* Ir3In3Si4 (Im-3m): DFT-PBE volume 18 Å³/atom